Calculated properties

1. SnZrS3Se [No. 156], S_Se^{×} defect, supercell size: 24 atoms: DFT-LDA theoretical largest gap near EF 0.474 eV, theoretical electronic gap between occupied and empty levels 0.474 eV
2. ZnMnCl4, 2D sheet: GGA-PBE a-axis length 3.651 Å, cell length b 6.342 Å, average nearest-neighbor distance ⟨dNN⟩ 2.505 Å, vertical height h between the lowest and highest atoms 2.767 Å, mean Mn–neighbor distance (6 nearest neighbors) 2.541 Å